Calculations on the gas-phase dissociation SnMeCl2⁻ → SnCl2⁻ + CH3 with ωB97M-V//ωB97X-D3(BJ) (remark: not checked against measurements) yield a fragmentation energy at 0 K of 2.51 eV. With r2SCAN, we obtain for a Zn atom (neighbours O at 1.94, 1.95, 1.97 and 2.03 Å; H at 1.85 Å; nearest metal Zn at 2.70 Å; 1.85 Å from the defect) at interstitial H (charge 0; as H on metal; nearest metals Zn at 1.7 Å, Zn at 1.9 Å, In at 2.1 Å, In at 2.7 Å and Zn at 3.1 Å) in amorphous In-Zn oxide (In:Zn = 1:3) (remark: a learned potential made the glass; the structure isn't a minimum in HSE06; this form is never the stable one in HSE06) an atomic s spin population ρs in the PAW sphere of -0.009 electrons, an atomic p spin population (PAW sphere) of -0.009 electrons and a nd↑ − nd↓ in the atom's PAW sphere of 0.052 electrons.